Computed values

2H-aluminium nitride, C–Mg complex (CN–MgAl), charge 0, spin 1, about Cs symmetry, nucleus: N with 4 Al at 1.88 to 1.90 Å, 2.97 Å from the atom with the most spin, mean of 2 alike | r2SCAN on HSE06 geometries (remark: the ground state is unsure; the sign means little, as η is near 1) | quadrupolar coupling constant CQ for nitrogen-14: 0.26 MHz
β-Si3N4 (space group P63/m), Mg on Si's site next to P on Si's site, charge +1, spin 1, about C1 symmetry, nucleus: N with 2 Si at 1.74 Å and 1 Mg at 1.98 Å, with the most spin | r2SCAN on HSE06 geometries | quadrupolar coupling constant CQ for nitrogen-14: 4.58 MHz | Voronoi spin population of the atom: 0.688 electrons
wurtzite gallium mononitride (space group #186), F–Li complex (FN–LiGa), charge +1, spin 1/2, about Cs symmetry, nucleus: N with 4 Ga at 1.95 to 1.96 Å, 3.0 Å from the atom with the most spin, mean of 2 alike | r2SCAN on HSE06 geometries | quadrupolar coupling constant CQ for nitrogen-14: 0.29 MHz | Voronoi spin population of the atom: 0.050 electrons
zinc blende boron nitride, O–vacancy complex (ON–VB), charge -1, spin 1/2, about Cs symmetry, nucleus: N with 4 B at 1.56 to 1.59 Å, 2.44 Å from the atom with the most spin | r2SCAN on HSE06 geometries | quadrupolar coupling constant CQ for nitrogen-14: 0.07 MHz | Voronoi spin population of the atom: 0.036 electrons